compound  system  theory  remark  0 K thermochemical threshold energy [eV]
the gas-phase dissociative ionization e⁻ + SiH2(NiPr2) → SiH(NiPr2)⁺ + H + 2 e⁻  -  B2GP-PLYP-D3(BJ)//ωB97X-D3(BJ)  not checked against measurements  9.70
the gas-phase dissociative ionization e⁻ + GeCl2(PH3) → GeCl2⁺ + PH3 + 2 e⁻  -  CCSD(T)//ωB97X-D3(BJ)  not checked against measurements  10.51
gas-phase CH₃⁺ formation via e⁻ + CH₃CF₂ → CF₂ + CH₃⁺ + 2e⁻  parent molecule: 1,1-difluoroethyl radical  CCSD(T)//ωB97X-D3(BJ)  not checked against measurements  12.28
dissociative electron attachment to gas-phase NFCl yielding NF⁻ + Cl  -  CCSD(T)//ωB97X-D3(BJ)  not checked against measurements  1.74
dissociative electron attachment to gas-phase GeHBr₃ yielding H⁻ and GeBr₃  -  r²SCAN-D4//ωB97X-D3(BJ)  not checked against measurements  2.30
gas-phase reaction e + GeOCl₂ → GeCl₂ + O⁺ + 2e  -  ωB97M-V//ωB97X-D3(BJ)  not checked against measurements  16.93
gas-phase H₂O⁺ formation via e⁻ + GaH₂(OH₂) → GaH₂ + H₂O⁺ + 2e⁻  -  PBE0-D3(BJ)//ωB97X-D3(BJ)  not checked against measurements  12.78
electron-impact cracking of MoH(CO) gas to Mo(CO)⁺ + H + 2e⁻  -  PBE0-D3(BJ)//ωB97X-D3(BJ)  not checked against measurements  9.14
gas-phase reaction e + CrOBr₂ → CrBr₂ + O⁺ + 2e  -  ωB97M-V//ωB97X-D3(BJ)  not checked against measurements; unsure, as CCSD(T) disagrees  18.12
gas-phase dissociative electron attachment e⁻ + Ir(hfac)(cod) → Ir(hfac)⁻ + cod  cod: 1,5-cyclooctadiene, hfac: hexafluoroacetylacetonato  PBE0-D3(BJ)//ωB97X-D3(BJ)  not checked against measurements  3.45
the gas-phase dissociative ionization e⁻ + SnHI → SnH⁺ + I + 2 e⁻  -  ωB97M-V//ωB97X-D3(BJ)  not checked against measurements  9.85
the gas-phase dissociative electron attachment e⁻ + MoOCl → MoCl + O⁻  -  PBE0-D3(BJ)//ωB97X-D3(BJ)  not checked against measurements  4.59
fragmentation of an isolated Ni(CO)₃(PH₃) molecule into Ni(CO)₂(PH₃)⁻ and CO upon electron attachment  -  PBE0-D3(BJ)//ωB97X-D3(BJ)  not checked against measurements; the double hybrid and the other functionals disagree  0.58
dissociative electron attachment to gas-phase BHI₂ yielding BI₂⁻ + H  -  ωB97M-V//ωB97X-D3(BJ)  not checked against measurements  2.42
the gas-phase dissociative electron attachment e⁻ + GeF2Br → GeF2⁻ + Br  -  r²SCAN-D4//ωB97X-D3(BJ)  not checked against measurements  0.49
reaction SeCl(SH)(g) + e⁻ → SeCl⁺(g) + SH(g) + 2e⁻  -  ωB97M-V//ωB97X-D3(BJ)  not checked against measurements  11.68